crystal, symmetry, functional, remark, electron effective mass m* [mₑ]
Cs2K2ZnAs2, R-3m, DFT (PBEsol), -, 0.25
rhombohedral SnIn2CdO6, R3, r2SCAN meta-GGA, -, 0.19
tetragonal AlMg2AgO4, I-42m, HISS, -, 0.39
orthorhombic ZnCa2O3, Cmc21, TASK, -, 0.49
trigonal GaInScN3, P3m1, LDA (VWN), -, 0.35
Na8SF6, R-3, r²SCAN+D4, -, 0.50
orthorhombic GaSeS, Pmna, r2SCAN meta-GGA, -, 0.58
orthorhombic CaB2S4, Cccm, r²SCAN+rVV10, -, 0.57
orthorhombic Pb2SnSSeTe, Amm2, DFT (PBEsol), -, 0.30
orthorhombic ordered TiPtSn0.75Si0.25, Pmm2, DFT (PBEsol), doubtful, 0.65
LuNbS4, I41/a, r2SCAN meta-GGA, -, 0.86
monoclinic Sr4SbBr5, C2/m, EV93, -, 0.50
tetragonal ZrHgAg2Te4, I-42m, N12, doubtful: the gap is so narrow that the bands may be inverted, 0.32
monoclinic KO2Cl, C2/c, DFT (PBEsol), -, 1.88
Sn3PbS3Se, Cm, HSE06 hybrid DFT, -, 0.19
monoclinic ordered PtSe0.75S1.25, Pm, r²SCAN+D3(BJ), doubtful, 0.46
monoclinic Ga2AlCu3O6, C2/m, r2SCAN meta-GGA, -, 0.54
tetragonal B5N2P2As, I-4m2, r2SCAN meta-GGA, -, 0.29
monoclinic CdCu2SiS2Te2, C2, DFT (PBEsol), -, 0.11
Ge5SSe2Te2, I4mm, r2SCAN meta-GGA, -, 0.20
triclinic H2ScBr5, P1, HSE06+D3(BJ), -, 1.52
hexagonal lithium zinc arsenide (LiZnAs), P63mc, r2SCAN meta-GGA, doubtful: two programs disagree under PBEsol, 0.13
CsKRb2Mg4As4, I4mm, r²SCAN+D3(BJ)-ATM+SOC, -, 0.17
rhombohedral ordered Mg0.2Cd0.4Zn0.4O, R3m, AM05, -, 0.11
rhombohedral HfIn2MgO6, R3, DFT (PBEsol), -, 0.31
monoclinic ordered Cd0.6Zn0.2Hg0.2Se0.6Te0.4, Cm, HISS, -, 0.10
TlHCl, I4/mmm, r2SCAN meta-GGA, -, 0.63
tetragonal AuKCs3Cl3, P4/mmm, r2SCAN meta-GGA, -, 0.88
Sr6S5Se, C2/m, TASK, doubtful, 0.42
trigonal PuCs2Br6, P-3m1, r2SCAN meta-GGA, doubtful, 2.59
triclinic SnCoCl4F2, P-1, DFT (PBEsol), doubtful: the gap is so narrow that the bands may be inverted, 4.91
rhombohedral NiGeF6, R-3, DFT (PBEsol), -, 3.68